SnO (space group Pmn21), sheet, 1 layer; DFT-LDA; calculated lowest direct bandgap: 2.808 eV; vs expt.: bulk SnO (P4/nmm): smallest direct gap 2.5 eV
InAl2N3 (space group P3m1, No. 156), neutral Vac_In (site 2 of 2), calculated in a cell of 36 atoms; DFT (PBEsol) (remark: doubtful: the moment doesn't fit the electron count, so bands are partly filled on this k-mesh); total magnetic moment per cell: 2.07 μB; highest spin moment of any atom: 0.418 μB
ordered Na1.5Li0.5CO3 (space group Cm, No. 8); DFT (PBEsol); Γ-point frequency of the computational cell's topmost phonon branch: 1469 cm-1
ordered TaW0.5Mo0.5Si4 (space group Cmm2, No. 35), (010) facet, film thickness 12.0 Å; r2SCAN meta-GGA; DOS near EF (about ±0.2 eV): 0.397 states/eV per atom
GeSb2Te4 (space group R3m, No. 160), isolated sheet, 1 ML; HSE06 hybrid DFT; calculated VBM–CBM gap: 0.67 eV
Bi3SbSe3Te3 (space group Pm, No. 6), isolated sheet, 1 ML; HSE06 hybrid DFT; E_vac − E_CBM: 4.63 eV
Sc3AlN4 (space group Pm-3m); MACE-MPA-0 (machine-learned potential); Γ-point frequency of the computational cell's topmost phonon branch: 515.1 cm-1; excess enthalpy over a mechanical mixture of Fm-3m ScN and Fm-3m AlN: 120.8 meV per atom
ordered AlP0.25As0.5Sb0.25 (space group Pmm2, No. 25), neutral P_Sb, calculated in a cell of 32 atoms; DFT (PBEsol); mean radial shift ⟨Δr⟩ of the defect's first neighbours (negative if inward): -0.209 Å; maximum atomic displacement in the host lattice: 0.210 Å
half-Heusler NiMnSb (space group F-43m), neutral Mn-on-Ni antisite, 24-atom cell; DFT (PBE) (remark: doubtful); mean radial shift ⟨Δr⟩ of the defect's first neighbours (negative if inward): 0.011 Å; maximum atomic displacement in the host lattice: 0.029 Å
CeAgCuGe2 (space group I-4m2); MACE-MPA-0 (machine-learned potential) (remark: without LO-TO splitting); maximum zone-center phonon frequency (no LO-TO splitting): 235 cm-1
ZrSn3O8 (space group I-42m, No. 121); revPBE; calculated VBM–CBM gap: 1.67 eV
ordered Al1.5Ga0.5O3 (space group R-3, No. 148), neutral Vac_Al (site 1 of 2), calculated in a cell of 40 atoms; DFT (PBE); mean radial shift ⟨Δr⟩ of the defect's first neighbours (negative if inward): 0.121 Å; maximum atomic displacement in the host lattice: 0.316 Å